We ran PW91 on Ta2NbCN2 (Amm2) (remark: doubtful: it includes the strain energy of another functional's geometry) and found that its energy relative to the composition-weighted average of Ta3CN2 and Nb3CN2 in their Amm2 forms is -13.38 meV per atom.